{"formula": "S in place of one Si atom 2.8 Å below the Si/Ti-terminated C54-TiSi2(131) surface", "case": "axes a < b < c", "xc": "BEEF-vdW on rescaled rev-vdW-DF2 geometries", "remark": "the same calculation in rev-vdW-DF2 missed its lab check on pure metals", "substitution energy (S taken from gaseous H2S minus H2, Si returned to solid Si) [eV]": 0.02, "segregation energy (from the like site 4.6 Å deep, negative if this site is favored) [eV]": 0.05}
{"formula": "I substituted for one Ti atom 2.2 Å below the TiN(100) surface", "xc": "BEEF-vdW on rescaled rev-vdW-DF2 geometries", "remark": "the same calculation in rev-vdW-DF2 missed its lab check on pure metals; run without spin, though it may be magnetic; metastable, as the impurity lies over 1 eV lower away from the site", "substitution energy (I taken from gaseous HI minus ½ H2, Ti returned to solid Ti) [eV]": 12.10, "segregation energy (from the like site 4.2 Å deep, negative if this site is favored) [eV]": 0.80}